First-principles data

PH3/Si(100)-p(2×2), clean surface with buckled dimers, coverage 0.85 per nm², intact | CCSD(T)-corrected RPA+rSE//r2SCAN+rVV10 (remark: not checked against measurements) | E_ads (negative for stable adsorption): -1.24 eV
Mn(EtCp)2 adsorbed on α-cristobalite SiO2(101) with 4.9 single silanols per nm², coverage 0.61 per nm², intact | r2SCAN+rVV10 (remark: this method missed its lab check) | E_ads (negative for stable adsorption): -1.02 eV